Relaxed structures from a DFT study of these cases:
- an O vacancy with added 2 H near the interface of SiO2 on Si(001) (model 3)
- an O vacancy near the interface of SiO2 on Si(001) (model 3)

They can include metastable forms and reference structures, such as a clean host or a free molecule. Learned potentials proposed many of the starting structures, and made any amorphous part.

A periodic cell (H8O68Si133, charge +2), relaxed in r2SCAN:
209
Lattice="10.8886 0 0 0 10.8886 0 0.5359 0.1607 30.0152" pbc="T T T"
O 8.34 2.693 0.245
O 2.819 8.188 0.156
Si 4.393 4.103 0.587
Si 1.665 7.092 0.575
Si 3.938 9.315 0.603
Si 1.28 1.268 0.672
Si 7.254 1.558 0.737
Si 7.448 7.361 0.727
Si 9.135 9.089 0.691
Si 9.458 3.767 0.803
Si 2.827 5.403 1.848
Si 8.322 5.509 1.948
Si 0.083 8.201 1.949
Si 5.586 8.195 1.929
Si 2.824 0.028 1.958
Si 5.667 2.761 2.034
Si 8.306 10.829 2.079
Si 0.069 2.608 2.162
Si 4.226 6.755 3.241
Si 4.23 1.372 3.304
Si 1.497 4.079 3.308
Si 1.454 9.555 3.317
Si 6.979 4.151 3.365
Si 9.715 6.779 3.352
Si 6.849 9.551 3.389
Si 9.637 1.258 3.483
Si 2.853 8.141 4.635
Si 2.86 2.722 4.692
Si 8.29 2.725 4.75
Si 0.163 5.422 4.729
Si 5.562 5.458 4.72
Si 8.284 8.149 4.692
Si 5.534 0.028 4.756
Si 0.144 10.828 4.81
Si 4.179 9.504 6.049
Si 1.504 1.355 6.076
Si 6.918 1.374 6.095
Si 4.214 4.078 6.063
Si 9.682 4.061 6.081
Si 1.519 6.8 6.053
Si 6.933 6.804 6.074
Si 9.635 9.478 6.101
Si 8.301 5.419 7.439
Si 5.557 8.166 7.442
Si 2.841 10.864 7.45
Si 0.136 2.696 7.466
Si 5.565 2.727 7.465
Si 2.86 5.439 7.451
Si 0.137 8.124 7.45
Si 8.285 10.878 7.457
Si 4.201 1.349 8.787
Si 9.65 1.339 8.822
Si 1.502 4.061 8.798
Si 6.943 4.073 8.813
Si 4.217 6.798 8.815
Si 9.668 6.762 8.796
Si 1.477 9.505 8.805
Si 6.911 9.526 8.804
Si 8.282 8.126 10.134
Si 2.869 2.712 10.18
Si 8.281 2.697 10.209
Si 5.59 5.436 10.19
Si 11.022 5.394 10.179
Si 2.845 8.158 10.195
Si 5.547 10.897 10.178
Si 11.014 10.858 10.191
Si 1.511 1.344 11.517
Si 4.245 4.064 11.544
Si 1.507 6.739 11.523
Si 6.948 6.797 11.544
Si 4.2 9.548 11.544
Si 9.616 9.475 11.494
Si 6.871 1.365 11.566
Si 9.654 4.058 11.553
Si 10.955 8.06 12.828
Si 8.205 10.799 12.846
Si 11.043 2.68 12.889
Si 2.919 5.426 12.921
Si 8.281 5.411 12.938
Si 5.585 8.187 12.886
Si 2.861 10.916 12.946
Si 5.554 2.745 13.014
Si 9.581 1.28 14.091
Si 1.445 9.426 14.084
Si 1.547 4.042 14.229
Si 4.301 6.83 14.27
Si 9.633 6.761 14.297
Si 6.891 9.499 14.331
Si 4.2 1.382 14.406
Si 6.933 4.126 14.391
Si 10.891 10.691 15.379
Si 2.826 8.193 15.493
Si 8.363 2.644 15.566
Si 11.069 5.396 15.566
Si 8.265 8.1 15.686
Si 3.016 2.944 15.764
Si 5.728 5.656 15.807
Si 5.586 10.91 15.758
O 1.047 0.84 16.091
Si 10.116 3.639 16.758
Si 1.706 6.651 16.834
Si 4.04 9.567 16.919
Si 9.447 9.662 16.911
Si 7.332 1.106 17.023
Si 4.051 4.607 16.975
Si 0.788 1.961 17.237
O 2.301 2.56 17.242
Si 6.999 6.985 17.345
O 2.865 5.662 17.373
O 8.389 10.813 17.369
H 6.367 3.978 17.59
H 3.139 10.454 17.71
H 9.737 4.052 18.116
O 1.093 7.349 18.156
H 4.351 3.978 18.262
O 9.982 9.017 18.307
Si 5.463 8.466 18.393
O 11.144 1.174 18.537
O 7.105 1.84 18.473
Si 6.778 3.385 18.867
Si 10.697 7.75 19.027
O 9.701 6.472 19.093
O 6.073 9.788 19.179
Si 8.161 6 19.305
O 7.979 4.375 19.353
O 4.813 7.495 19.545
O 5.678 3.355 20.037
Si 10.904 1.279 20.137
O 4.779 0.899 20.503
O 9.322 1.201 20.509
O 11.2 8.212 20.483
O 0.638 2.69 20.575
Si 5.686 10.457 20.62
O 7.739 6.517 20.789
O 0.733 10.871 20.808
O 3.227 2.983 20.887
Si 4.731 2.446 20.994
Si 4.558 7.749 21.137
O 1.604 5.026 21.329
O 7.051 10.882 21.348
O 4.855 9.319 21.434
Si 10.997 9.509 21.433
Si 1.774 3.402 21.474
O 3.036 7.331 21.466
Si 8.61 0.233 21.611
O 9.393 9.706 21.598
O 5.52 6.828 22.044
Si 7.007 6.231 22.215
Si 2.328 6.122 22.273
O 5.308 2.595 22.501
O 6.988 4.65 22.588
O 0.804 9.243 22.856
O 1.519 2.862 22.971
O 8.779 0.904 23.062
O 3.47 5.283 23.059
O 1.34 6.727 23.392
O 7.702 7.033 23.432
Si 6.213 3.523 23.472
H 1.962 3.266 23.723
Si 0.684 8.082 23.971
O 7.197 2.562 24.32
O 10.043 7.757 24.285
Si 8.072 1.209 24.468
O 5.3 4.289 24.572
Si 3.915 5.109 24.591
Si 8.607 7.252 24.747
O 7.156 10.819 24.915
O 2.725 4.213 25.252
O 4.078 6.538 25.318
O 1.389 8.578 25.322
O 9.264 1.461 25.534
O 8.729 5.834 25.543
O 8.002 8.403 25.723
O 5.463 8.805 25.689
Si 6.888 9.563 25.908
H 2.851 10.586 25.858
O 0.748 2.677 26.109
Si 4.569 7.642 26.395
Si 2.182 9.421 26.442
Si 2.022 3.565 26.548
Si 10.152 2.236 26.621
O 9.388 3.62 27.01
Si 8.977 5.191 27.002
O 3.292 8.387 27.063
O 3.11 2.624 27.289
O 5.293 4.153 27.394
O 6.912 10.179 27.418
O 1.616 4.773 27.541
O 5.43 6.833 27.522
O 1.145 9.948 27.582
O 5.362 1.45 27.726
O 10.174 6.043 27.727
O 10.373 1.183 27.853
O 7.615 5.335 27.856
Si 4.554 2.824 27.969
Si 6.029 5.439 28.077
Si 6.141 0.235 28.464
Si 0.59 5.517 28.527
Si 11.029 10.758 28.546
O 9.908 9.728 29.143
O 1.405 6.707 29.268
H 7.684 7.283 29.315
O 5.091 10.205 29.3
O 7.208 0.926 29.465
O 4.385 3.115 29.567
O 10.949 4.441 29.613
H 2.339 2.344 29.673
O 5.755 5.354 29.691
O 0.907 0.318 29.908

A periodic cell (H8O68Si133, charge +2), relaxed in r2SCAN:
209
Lattice="10.8886 0 0 0 10.8886 0 0.5359 0.1607 30.0152" pbc="T T T"
O 2.82 8.199 0.139
O 8.33 2.709 0.234
Si 4.404 4.121 0.614
Si 1.665 7.11 0.593
Si 3.942 9.321 0.604
Si 1.288 1.302 0.702
Si 9.146 9.105 0.725
Si 7.256 1.57 0.757
Si 9.442 3.78 0.818
Si 7.456 7.384 0.751
Si 2.821 5.417 1.837
Si 2.834 0.04 1.948
Si 5.581 8.212 1.93
Si 5.679 2.78 2.039
Si 8.326 5.525 1.952
Si 0.095 8.215 1.957
Si 8.303 10.849 2.083
Si 0.046 2.625 2.17
Si 4.228 1.392 3.31
Si 1.489 4.093 3.311
Si 4.223 6.765 3.252
Si 1.461 9.576 3.332
Si 6.985 4.17 3.386
Si 9.714 6.796 3.362
Si 6.843 9.569 3.396
Si 9.632 1.27 3.509
Si 2.851 8.156 4.623
Si 5.528 0.044 4.749
Si 2.852 2.738 4.678
Si 8.29 2.741 4.748
Si 0.158 5.437 4.724
Si 5.557 5.468 4.715
Si 8.277 8.169 4.678
Si 0.147 10.85 4.808
Si 1.503 1.379 6.088
Si 6.91 1.394 6.097
Si 4.202 4.089 6.065
Si 9.675 4.081 6.089
Si 1.513 6.818 6.052
Si 6.926 6.825 6.073
Si 4.172 9.519 6.051
Si 9.628 9.496 6.099
Si 5.548 2.736 7.446
Si 8.29 5.443 7.422
Si 2.851 5.455 7.43
Si 11.011 8.142 7.427
Si 5.553 8.186 7.429
Si 2.834 10.878 7.436
Si 8.277 10.896 7.437
Si 11.02 2.722 7.458
Si 4.2 1.349 8.79
Si 9.638 1.361 8.813
Si 1.495 4.09 8.803
Si 6.919 4.095 8.793
Si 4.205 6.814 8.805
Si 9.656 6.789 8.792
Si 1.464 9.517 8.795
Si 6.91 9.545 8.801
Si 2.863 2.719 10.149
Si 8.275 8.153 10.125
Si 8.251 2.723 10.164
Si 11.013 5.436 10.159
Si 5.576 5.457 10.164
Si 2.826 8.166 10.168
Si 5.546 10.901 10.174
Si 10.994 10.867 10.16
Si 1.499 1.347 11.485
Si 4.228 4.077 11.521
Si 9.614 4.102 11.5
Si 1.479 6.786 11.54
Si 6.929 6.819 11.53
Si 4.203 9.519 11.535
Si 9.606 9.504 11.5
Si 6.874 1.384 11.555
Si 10.979 2.694 12.773
Si 8.203 10.834 12.845
Si 2.895 5.432 12.884
Si 8.282 5.466 12.903
Si 10.945 8.127 12.861
Si 5.57 8.165 12.904
Si 2.842 10.89 12.891
Si 5.562 2.784 12.975
Si 9.601 1.321 14.09
Si 1.433 4.072 14.13
Si 1.465 9.453 14.167
Si 4.259 1.321 14.323
Si 6.979 4.138 14.349
Si 4.265 6.773 14.288
Si 9.602 6.822 14.309
Si 6.879 9.531 14.311
Si 2.486 2.405 15.4
Si 10.97 10.849 15.413
Si 2.833 8.142 15.534
Si 8.372 2.672 15.559
Si 11.016 5.41 15.551
Si 8.273 8.223 15.7
Si 5.729 5.588 15.759
Si 5.574 10.9 15.765
O 1.21 1.25 16.005
H 4.875 4.586 16.6
Si 1.634 6.63 16.846
Si 10.025 3.746 16.851
Si 3.97 9.61 16.927
Si 7.257 1.211 17.002
Si 9.443 9.838 16.989
O 2.404 2.88 17.123
Si 6.875 7.097 17.281
Si 0.81 2.221 17.365
O 8.378 0.098 17.451
O 2.66 5.52 17.509
H 3.011 10.534 17.605
Si 3.476 4.245 18.04
O 0.968 7.38 18.108
H 9.672 4.139 18.223
O 6.823 2.069 18.312
Si 5.347 8.506 18.404
O 9.957 9.145 18.374
O 0.547 1.216 18.575
O 7.579 4.554 18.96
O 9.537 6.55 18.983
Si 10.591 7.784 19.013
Si 7.969 6.12 19.195
O 6.022 9.777 19.207
Si 6.999 3.144 19.53
O 4.725 7.494 19.539
Si 11.007 1.156 20.175
O 5.521 3.36 20.156
O 9.415 0.966 20.398
O 11.136 8.125 20.485
O 4.818 0.855 20.63
H 7.899 2.653 20.557
O 0.587 2.589 20.719
Si 5.694 10.392 20.685
O 7.691 6.453 20.761
O 0.832 10.736 20.804
O 3.139 2.807 21.052
Si 4.681 2.385 21.154
Si 4.515 7.695 21.152
O 7.116 10.749 21.332
O 1.606 4.936 21.372
O 3 7.255 21.486
O 4.847 9.254 21.478
Si 11.055 9.403 21.483
Si 8.664 0.152 21.616
Si 1.712 3.322 21.631
O 9.473 9.651 21.743
O 5.487 6.753 22.015
Si 6.983 6.185 22.21
Si 2.332 6.04 22.326
O 5.288 2.546 22.637
O 6.977 4.597 22.565
O 0.919 9.115 22.863
O 8.776 0.986 22.979
O 1.415 2.865 23.136
O 3.493 5.206 23.081
O 7.669 6.997 23.415
Si 6.236 3.513 23.541
O 1.347 6.617 23.455
H 1.868 3.268 23.887
Si 0.691 7.988 24.01
O 10.022 7.707 24.191
Si 8.132 1.214 24.449
O 7.249 2.571 24.362
O 5.353 4.329 24.617
Si 3.941 5.107 24.632
Si 8.596 7.224 24.727
O 7.234 10.806 24.868
O 2.761 4.213 25.299
O 4.089 6.572 25.281
O 1.327 8.479 25.386
O 9.362 1.45 25.462
O 8.723 5.814 25.523
O 8.026 8.399 25.688
O 5.495 8.819 25.669
H 2.774 10.53 25.758
Si 6.924 9.573 25.897
O 0.779 2.701 26.138
Si 4.596 7.659 26.384
Si 2.155 9.39 26.444
Si 10.18 2.23 26.614
Si 2.054 3.572 26.611
O 9.369 3.595 26.967
Si 8.984 5.174 26.993
O 3.314 8.402 27.039
O 3.134 2.612 27.321
O 5.301 4.154 27.399
O 6.944 10.207 27.39
O 5.452 6.829 27.488
O 1.656 4.787 27.587
O 1.15 9.949 27.583
O 5.389 1.449 27.725
O 10.201 6.019 27.68
O 10.37 1.166 27.828
O 7.626 5.334 27.846
Si 4.584 2.82 28
Si 6.039 5.439 28.086
Si 6.165 0.233 28.474
Si 0.594 5.528 28.549
Si 11.04 10.764 28.562
O 9.929 9.741 29.166
O 1.382 6.734 29.282
H 7.7 7.307 29.334
O 5.116 10.183 29.281
O 7.223 0.922 29.476
O 4.427 3.112 29.588
O 10.926 4.449 29.609
H 2.353 2.409 29.733
O 5.755 5.37 29.689
O 0.941 0.363 29.883

A periodic cell (H8O68Si133, charge +4), relaxed in r2SCAN:
209
Lattice="10.8886 0 0 0 10.8886 0 0.5359 0.1607 30.0152" pbc="T T T"
O 2.845 8.182 0.146
O 8.373 2.681 0.246
Si 4.41 4.095 0.574
Si 1.685 7.091 0.563
Si 3.97 9.305 0.588
Si 1.305 1.268 0.659
Si 7.283 1.543 0.717
Si 7.474 7.35 0.736
Si 9.156 9.081 0.7
Si 9.488 3.761 0.798
Si 2.851 5.4 1.854
Si 5.614 8.191 1.94
Si 2.856 0.027 1.951
Si 5.698 2.758 2.029
Si 8.357 5.505 1.964
Si 0.114 8.203 1.963
Si 8.334 10.827 2.091
Si 0.107 2.609 2.166
Si 4.254 6.752 3.245
Si 4.262 1.372 3.304
Si 1.528 4.08 3.32
Si 1.493 9.556 3.319
Si 7.011 4.144 3.367
Si 9.75 6.78 3.367
Si 6.879 9.55 3.399
Si 9.668 1.265 3.482
Si 2.901 2.728 4.707
Si 5.599 5.463 4.732
Si 2.891 8.145 4.655
Si 8.321 8.157 4.71
Si 5.57 0.036 4.768
Si 8.327 2.73 4.769
Si 0.203 5.427 4.75
Si 0.181 10.836 4.821
Si 1.543 1.362 6.09
Si 6.959 1.376 6.112
Si 4.259 4.084 6.081
Si 9.722 4.067 6.1
Si 1.563 6.803 6.076
Si 6.972 6.81 6.088
Si 4.221 9.51 6.064
Si 9.675 9.488 6.118
Si 0.182 2.707 7.489
Si 5.614 2.738 7.486
Si 2.911 5.449 7.481
Si 8.345 5.433 7.455
Si 0.182 8.137 7.469
Si 5.602 8.178 7.462
Si 2.885 10.873 7.465
Si 8.329 10.892 7.485
Si 4.247 1.36 8.804
Si 1.555 4.066 8.828
Si 7 4.085 8.835
Si 4.272 6.814 8.849
Si 9.715 6.774 8.816
Si 1.526 9.515 8.825
Si 6.956 9.536 8.831
Si 9.701 1.354 8.855
Si 2.92 2.711 10.208
Si 8.348 2.732 10.239
Si 0.19 5.416 10.194
Si 5.653 5.447 10.212
Si 8.338 8.142 10.154
Si 2.893 8.18 10.221
Si 0.182 10.869 10.215
Si 5.59 10.917 10.196
Si 9.677 9.485 11.52
Si 1.571 1.338 11.562
Si 6.923 1.395 11.569
Si 4.295 4.079 11.561
Si 9.748 4.08 11.601
Si 1.552 6.764 11.553
Si 7.026 6.799 11.572
Si 4.239 9.577 11.578
Si 8.271 10.846 12.827
Si 0.245 2.694 12.933
Si 2.958 5.433 12.93
Si 11.018 8.085 12.873
Si 5.635 8.195 12.863
Si 5.612 2.773 13.021
Si 8.402 5.458 12.98
Si 2.898 10.921 13.02
Si 9.654 1.294 14.108
Si 4.333 6.845 14.249
Si 1.471 9.422 14.197
Si 1.657 4.041 14.31
Si 6.952 9.522 14.26
Si 4.259 1.429 14.439
Si 7.044 4.132 14.369
Si 9.752 6.8 14.401
Si 10.941 10.767 15.46
Si 8.438 2.658 15.575
Si 2.889 8.15 15.565
Si 0.281 5.34 15.674
Si 5.838 5.72 15.69
Si 8.347 8.248 15.664
Si 5.643 10.891 15.672
Si 3.108 2.958 15.91
O 1.119 0.946 16.121
Si 7.273 1.155 16.944
Si 10.125 3.636 16.881
Si 4.042 9.667 16.888
Si 4.483 4.477 17.036
Si 1.83 6.574 16.951
Si 9.443 9.81 16.992
Si 6.964 7.167 17.212
Si 0.836 2 17.324
O 2.348 2.632 17.379
O 8.358 10.946 17.527
H 3.124 10.582 17.621
O 3.239 5.649 17.732
O 6.585 2.069 18.161
H 9.676 4.023 18.232
O 1.135 7.188 18.279
Si 5.404 8.524 18.327
O 10.042 8.992 18.284
H 3.617 6.226 18.447
O 11.194 1.137 18.582
Si 6.137 3.557 18.599
O 7.41 4.531 18.86
O 9.578 6.426 18.936
Si 10.643 7.664 19.003
Si 7.984 6.08 19.082
O 6.092 9.71 19.241
O 4.649 7.47 19.405
Si 10.818 1.161 20.157
O 5.598 3.347 20.24
O 9.215 1.048 20.441
O 4.724 0.821 20.481
O 11.053 8.068 20.505
O 0.476 2.568 20.712
O 7.687 6.353 20.668
Si 5.634 10.367 20.653
O 0.626 10.736 20.809
O 3.074 2.84 20.886
H 6.161 3.855 20.938
Si 4.438 7.678 21.037
Si 4.532 2.274 21.116
O 1.514 4.908 21.375
O 2.943 7.189 21.364
O 4.724 9.237 21.385
Si 10.889 9.379 21.449
O 6.952 10.82 21.441
Si 8.54 0.141 21.622
Si 1.636 3.29 21.556
O 9.284 9.594 21.627
O 5.461 6.754 21.865
Si 6.922 6.117 22.08
O 6.741 4.465 22.286
Si 2.273 6.024 22.277
O 5.141 2.459 22.587
O 0.742 9.131 22.85
O 8.787 0.873 23.028
O 3.466 5.214 23.021
O 1.505 2.764 23.063
O 1.346 6.65 23.423
O 7.593 6.755 23.38
Si 6.127 3.431 23.458
H 1.919 3.217 23.807
Si 0.59 7.973 23.969
O 9.932 7.597 24.099
O 7.197 2.534 24.23
Si 8.089 1.182 24.445
O 5.321 4.308 24.53
Si 3.904 5.095 24.572
Si 8.523 7.125 24.671
O 7.161 10.804 24.883
O 2.741 4.184 25.245
O 4.081 6.542 25.24
O 1.175 8.462 25.374
O 9.27 1.482 25.496
O 8.694 5.762 25.532
O 7.927 8.336 25.573
O 5.418 8.822 25.677
H 2.716 10.458 25.683
Si 6.87 9.536 25.867
O 0.75 2.683 26.123
Si 4.538 7.632 26.358
Si 2.08 9.343 26.392
Si 10.151 2.227 26.621
Si 2.038 3.552 26.565
O 9.367 3.593 27.025
Si 8.972 5.167 27.011
O 3.223 8.333 26.99
O 3.132 2.605 27.283
O 5.312 4.13 27.37
O 6.946 10.147 27.377
O 1.649 4.777 27.538
O 5.404 6.811 27.469
O 1.138 9.938 27.571
O 5.394 1.424 27.707
O 10.189 6.021 27.693
O 10.356 1.155 27.829
O 7.612 5.349 27.86
Si 4.582 2.798 27.961
Si 6.02 5.433 28.056
Si 6.182 0.207 28.44
Si 0.605 5.517 28.516
Si 11.031 10.749 28.543
O 9.921 9.718 29.152
O 1.41 6.711 29.262
H 7.708 7.271 29.325
O 5.138 10.172 29.278
O 7.251 0.904 29.439
O 4.424 3.092 29.558
O 10.96 4.438 29.596
H 2.363 2.35 29.665
O 5.733 5.362 29.666
O 0.921 0.331 29.887

A periodic cell (H8O68Si133, charge +4), relaxed in r2SCAN:
209
Lattice="10.8886 0 0 0 10.8886 0 0.5359 0.1607 30.0152" pbc="T T T"
O 2.841 8.191 0.154
O 8.365 2.688 0.253
Si 1.317 1.265 0.648
Si 4.429 4.093 0.57
Si 1.682 7.096 0.556
Si 3.971 9.311 0.589
Si 7.285 1.543 0.725
Si 7.477 7.358 0.734
Si 9.165 9.084 0.695
Si 9.478 3.774 0.795
Si 2.858 5.402 1.846
Si 5.616 8.197 1.94
Si 2.86 0.034 1.958
Si 5.699 2.757 2.043
Si 8.351 5.513 1.972
Si 0.115 8.206 1.97
Si 8.342 10.828 2.098
Si 0.107 2.61 2.15
Si 4.252 6.759 3.242
Si 4.261 1.376 3.314
Si 1.528 4.083 3.31
Si 1.493 9.564 3.32
Si 7.007 4.151 3.373
Si 9.747 6.785 3.372
Si 6.88 9.555 3.401
Si 9.671 1.277 3.481
Si 2.896 2.735 4.708
Si 0.203 5.429 4.747
Si 5.593 5.472 4.735
Si 2.889 8.151 4.657
Si 8.318 8.163 4.714
Si 5.571 0.039 4.774
Si 8.326 2.737 4.774
Si 0.179 10.844 4.822
Si 1.538 1.371 6.092
Si 6.954 1.385 6.117
Si 4.251 4.094 6.082
Si 9.719 4.077 6.103
Si 1.557 6.809 6.075
Si 6.967 6.819 6.092
Si 4.217 9.517 6.068
Si 9.67 9.498 6.119
Si 0.177 2.715 7.491
Si 5.606 2.748 7.486
Si 8.34 5.443 7.457
Si 2.904 5.457 7.482
Si 0.176 8.145 7.467
Si 5.597 8.185 7.465
Si 2.879 10.882 7.466
Si 8.325 10.901 7.487
Si 4.234 1.375 8.807
Si 1.546 4.077 8.831
Si 6.991 4.095 8.836
Si 9.707 6.787 8.819
Si 1.517 9.525 8.826
Si 6.949 9.547 8.834
Si 9.694 1.363 8.858
Si 4.264 6.823 8.851
Si 2.905 2.722 10.215
Si 8.339 2.742 10.237
Si 11.068 5.426 10.194
Si 5.643 5.455 10.211
Si 2.884 8.19 10.217
Si 8.33 8.157 10.159
Si 5.583 10.933 10.191
Si 11.06 10.877 10.216
Si 9.668 9.5 11.531
Si 1.548 1.35 11.571
Si 6.915 1.407 11.57
Si 4.284 4.091 11.565
Si 9.735 4.09 11.6
Si 1.541 6.776 11.551
Si 7.014 6.81 11.57
Si 4.227 9.597 11.568
Si 5.621 8.215 12.846
Si 8.26 10.865 12.838
Si 11.104 2.703 12.946
Si 2.942 5.445 12.928
Si 11.011 8.096 12.875
Si 5.604 2.783 13.019
Si 8.392 5.469 12.977
Si 2.884 10.931 13.015
Si 9.619 1.314 14.151
Si 4.312 6.879 14.228
Si 1.457 9.441 14.198
Si 1.639 4.048 14.306
Si 6.947 9.522 14.256
Si 4.242 1.442 14.432
Si 7.019 4.159 14.368
Si 9.743 6.806 14.399
Si 10.932 10.78 15.474
Si 8.415 2.721 15.623
Si 2.875 8.171 15.563
Si 11.157 5.347 15.674
Si 5.823 5.771 15.655
Si 8.34 8.249 15.665
Si 5.607 10.877 15.658
Si 3.091 2.968 15.899
O 1.115 0.951 16.137
Si 7.276 1.117 16.885
Si 10.139 3.65 16.921
Si 1.819 6.585 16.939
Si 4.037 9.658 16.918
Si 4.472 4.515 16.969
Si 9.447 9.795 16.998
Si 6.966 7.161 17.213
Si 0.843 1.999 17.349
O 2.356 2.636 17.38
O 8.352 10.947 17.516
H 3.132 10.593 17.643
O 3.222 5.659 17.702
O 6.492 2.002 18.267
H 9.703 4.035 18.275
O 1.119 7.193 18.261
Si 5.423 8.515 18.343
O 10.02 8.982 18.299
H 3.587 6.202 18.448
O 11.196 1.134 18.6
Si 6.001 3.681 18.66
O 7.386 4.503 18.811
H 5.989 1.416 18.894
O 9.565 6.405 18.913
Si 10.627 7.644 19.006
Si 7.971 6.053 19.09
O 6.13 9.707 19.241
O 4.684 7.46 19.416
O 5.259 3.446 20.053
Si 10.82 1.115 20.182
O 4.958 0.9 20.366
O 9.216 0.954 20.449
O 11.056 8.026 20.502
O 7.685 6.339 20.659
Si 5.674 10.347 20.673
O 0.452 2.518 20.763
O 0.651 10.685 20.799
Si 4.603 2.348 21.08
O 3.03 2.568 21.12
Si 4.46 7.674 21.051
O 4.666 9.269 21.343
O 1.619 4.82 21.35
O 2.976 7.141 21.353
Si 10.937 9.331 21.466
O 6.993 10.675 21.509
Si 1.618 3.206 21.64
O 9.344 9.542 21.703
Si 8.571 10.96 21.671
O 5.514 6.822 21.902
Si 6.972 6.152 22.123
Si 2.331 5.956 22.266
O 5.321 2.477 22.505
O 6.896 4.576 22.496
O 0.834 9.069 22.836
O 8.811 0.855 23.043
O 3.533 5.186 23.029
O 1.308 2.835 23.167
O 7.678 6.936 23.338
O 1.379 6.578 23.396
Si 6.217 3.453 23.463
H 1.795 3.244 23.891
Si 0.681 7.922 23.969
O 10.029 7.588 24.183
O 7.253 2.532 24.275
Si 8.121 1.178 24.464
O 5.309 4.197 24.572
Si 3.945 5.055 24.586
Si 8.575 7.162 24.674
O 7.19 10.802 24.906
O 2.733 4.209 25.262
O 4.146 6.505 25.258
O 1.323 8.424 25.344
O 9.323 1.44 25.506
O 8.667 5.766 25.507
O 8.007 8.358 25.615
O 5.479 8.792 25.673
H 2.789 10.465 25.73
Si 6.916 9.529 25.881
O 0.785 2.676 26.148
Si 4.597 7.608 26.363
Si 2.154 9.326 26.4
Si 10.183 2.215 26.622
Si 2.067 3.552 26.582
O 9.387 3.584 26.996
Si 8.993 5.16 26.973
O 3.296 8.324 27.015
O 3.175 2.603 27.277
O 5.361 4.126 27.386
O 6.964 10.132 27.399
O 5.462 6.805 27.488
O 1.692 4.754 27.591
O 10.231 6.014 27.626
O 1.157 9.901 27.552
O 5.428 1.422 27.709
O 10.394 1.151 27.843
O 7.666 5.339 27.877
Si 4.62 2.797 27.958
Si 6.073 5.425 28.068
Si 6.197 0.199 28.445
Si 0.613 5.523 28.503
Si 11.067 10.73 28.528
O 9.947 9.713 29.151
O 1.401 6.727 29.258
H 7.714 7.277 29.322
O 5.137 10.18 29.283
O 7.259 0.89 29.459
O 4.447 3.088 29.558
O 10.928 4.473 29.593
H 2.375 2.359 29.664
O 5.779 5.352 29.681
O 0.974 0.301 29.872
